Ni₉RuGa₂ (space group P4/mmm) was studied in r2SCAN, where its mean atoms-in-molecules (AIM) basin volume for Ni equals 11.0 Å^3, its mean atoms-in-molecules (AIM) basin volume for Ru equals 14.0 Å^3 and its mean atoms-in-molecules (AIM) basin volume for Ga equals 11.1 Å^3.
Within r2SCAN, YNiSiC (space group P4/nmm) is found to have a mean atoms-in-molecules (AIM) basin volume for Y of 13.8 Å^3, a mean atoms-in-molecules (AIM) basin volume for Ni of 14.0 Å^3, a mean atoms-in-molecules (AIM) basin volume for Si of 11.6 Å^3 and a mean atoms-in-molecules (AIM) basin volume for C of 18.1 Å^3.
Within r2SCAN, ScTaB₄ (space group Immm) is found to have a mean atoms-in-molecules (AIM) basin volume for Sc of 8.7 Å^3, a mean atoms-in-molecules (AIM) basin volume for Ta of 12.2 Å^3 and a mean atoms-in-molecules (AIM) basin volume for B of 8.8 Å^3.
Within r2SCAN, Sc₃MgZr₂ (space group P4/mmm) is found to have a mean atoms-in-molecules (AIM) basin volume for Sc of 16.0 Å^3, a mean atoms-in-molecules (AIM) basin volume for Mg of 26.9 Å^3 and a mean atoms-in-molecules (AIM) basin volume for Zr of 33.8 Å^3.
Ba₂Ag₅In₅ (space group Pmmm) was studied in r2SCAN, where its mean atoms-in-molecules (AIM) basin volume for Ba equals 29.0 Å^3, its mean atoms-in-molecules (AIM) basin volume for Ag equals 24.6 Å^3 and its mean atoms-in-molecules (AIM) basin volume for In equals 24.9 Å^3.
MgGaTiO₄ (space group P4₁22) was studied in r2SCAN+U, where its mean atoms-in-molecules (AIM) basin volume for Mg equals 4.5 Å^3, its mean atoms-in-molecules (AIM) basin volume for Ga equals 8.9 Å^3, its mean atoms-in-molecules (AIM) basin volume for Ti equals 7.8 Å^3 and its mean atoms-in-molecules (AIM) basin volume for O equals 13.2 Å^3.
Within r2SCAN, CoNiAl₂ (space group P4/mmm) is found to have a mean atoms-in-molecules (AIM) basin volume for Co of 18.1 Å^3, a mean atoms-in-molecules (AIM) basin volume for Ni of 17.6 Å^3 and a mean atoms-in-molecules (AIM) basin volume for Al of 5.5 Å^3.
Sc₄GaSnC₂ (space group P6̄m2) was studied in r2SCAN, where its mean atoms-in-molecules (AIM) basin volume for Sc equals 10.9 Å^3, its mean atoms-in-molecules (AIM) basin volume for Ga equals 29.8 Å^3, its mean atoms-in-molecules (AIM) basin volume for Sn equals 32.8 Å^3 and its mean atoms-in-molecules (AIM) basin volume for C equals 17.8 Å^3.